DFT results

## a Si vacancy near the interface of SiO2 on Si(111), 8.0 Å into the Si from interface 1, at a site bonded to 4 Si
HISS results
remark: one site in one model; one charge is only metastable; the same calculation in HSE06 missed its lab check
Fermi energy relative to the Si VBM at which charge states +2 and +1 are equally stable: -0.01 eV